GaAlNAs (P3m1) by LAK => density of states within about 0.2 eV of the Fermi level 0.070 states/eV per atom
ordered MgS0.5Se0.5 (P3m1), uniaxially strained by -1% along [0001] by r2SCAN+D3(BJ) => energy relative to the unstrained cell 0.450 meV/atom, uniaxial stress, positive in tension -0.550 GPa
GeSi2 (P-3m1), +3.6% equibiaxial strain in (0001) by MACE-MPA-0 (machine-learned potential) (remark: without LO-TO splitting) => highest zone-center phonon frequency 412 cm⁻¹
GaAs, ε = -3% along [001], all other strain components zero by HSE06@PBE => calculated smallest direct gap 0.914 eV [experimental value: unstrained GaAs (zincblende, F-43m): band gap 1.43 eV]
Sn4Se3STe4, 2D form, +2% in-plane biaxial strain by PBE (remark: doubtful) => ionization potential 6.04 eV
ideal beta-cristobalite GeO2 (Fd-3m) by optB88-vdW => mean electron effective mass 0.32 electron masses
CuPt-ordered GaP0.5As0.5, +2.25% equibiaxial strain in (0001) by GLLB-SC => mean electron effective mass 0.07 electron masses
PdCoOSe (R3m) by r2SCAN => density of states within about 0.2 eV of the Fermi level 0.448 states/eV per atom, mean Fermi velocity 2.735 10⁵ m/s
BaCaCu2Si2 (Pmm2) by PBEsol => formation energy -0.30 eV per atom
ordered Si0.125Ge0.875 (P-43m), -1.6% equibiaxial strain in (111) by GFN1-xTB (tight binding) => energy relative to the unstrained cell 5.623 meV/atom, mean in-plane stress, positive in tension -2.377 GPa
Ti2N2O (Cmc21) by LDA (remark: doubtful) => hole mass (harmonic mean over directions) 1.823 m_e
TaTi2Al6 (C222), 20 GPa by r2SCAN (remark: doubtful: the average over energy may be far from the value at the Fermi level itself, and can even change the other way) => density of states within about 0.2 eV of the Fermi level 0.955 states/eV per atom
SrCaZrMoO6 (Pmmm) by PBEsol => density of states within about 0.2 eV of the Fermi level 0.318 states/eV per atom
SnGe3 (P63mc), +1% biaxial strain in the (0001) plane, other dimensions held by MACE-MPA-0 (machine-learned potential) => lowest optical phonon at the zone centre (negative if imaginary) 41.79 cm⁻¹
Al3B3N4As2 (P3m1), keeping the Al3B3N4P2 lattice by PBE+D3(BJ) => density of states within about 0.4 eV of the Fermi level 0.124 states/eV per atom
ZrO2 (P42/nmc), +3% biaxial strain in the (110) plane by GW (G₀W₀@PBE) => calculated smallest direct gap 5.423 eV [experimental value: ZrO2 (tetragonal, P42/nmc): smallest direct gap 5.87 eV (film, nanostructure, 5 nm layers in Al2O3 nanolaminate, Al2O3 absorption subtracted, optical transmission and reflection)]
YFeS3 (Pm-3m), on the lattice of LaFeS3 by PBEsol => mean distance to the nearest neighbour 2.439 Å, mean distance from the Y site to its 12 nearest neighbours 3.186 Å
Ca3ZnO4 (Pm-3m) by rigid-ion Morse (force field) => shear modulus (Hill average) 70.61 GPa, Young's modulus (Hill average) 178.3 GPa, energy relative to the Imm2 structure -107.3 meV/atom, Poisson's ratio (Hill average) 0.262, longitudinal speed of sound in a polycrystal 7.361 km/s, transverse speed of sound in a polycrystal 4.178 km/s
NbV3O8 (Cm), spins ferromagnetic by PBEsol => density of states within about 0.4 eV of the Fermi level 0.425 states/eV per atom, spin polarisation near the Fermi level 86.34 %, largest spin moment on one atom 1.115 μB
Sr2TiSnO6 (I4/m), -3% biaxial strain in the (100) plane by rigid-ion Morse (force field) (remark: doubtful) => energy relative to the unstrained cell 25.10 meV/atom, mean in-plane stress, positive in tension -11.02 GPa
NaBiTeSe (P3m1), ordering with P3m1 symmetry, 17% of pairs unlike by MACE-MPA-0 (machine-learned potential) => volume 38.3 Å³ per atom
InSc2AlO6 (R3), +0.5% equibiaxial strain in (0001) by PBEsol => hole mass (harmonic mean over directions) 1.237 m_e, mean in-plane stress, positive in tension 1.906 GPa
HfZrSnSe6 (P3m1) by optB88-vdW (remark: doubtful: the gap is so narrow that the bands may be inverted) => mean electron effective mass 0.40 electron masses
GaSb3As4 (R3m) by LAK (remark: doubtful: it includes the strain energy of another functional's geometry) => formation energy 0.08 eV per atom
ordered Sn0.5Si0.5O2 (P21), 1.5 GPa by PBE => mean electron effective mass 0.53 electron masses
TiMoRuCo (Pmmm) by PET-OMat-S (machine-learned potential) => bulk modulus 199 GPa
SnSi2O6 (C222) by LDA => calculated band gap 3.03 eV
Ba2ZrSnO6 (P4/mmm), 3 GPa by PBE => change in volume -1.984 %
Zn2SnGeO6 (R3) by SevenNet-0 (machine-learned potential) => bulk modulus 146 GPa
FeCo2 (C2/m), uniaxially strained by -1.5% along [001] by PBEsol => volume 10.6 Å³ per atom
GaB2N2P (Amm2) by rVV10 => volume 13.5 Å³ per atom
FePdSi4 (R-3m) by PBEsol => volume 14.1 Å³ per atom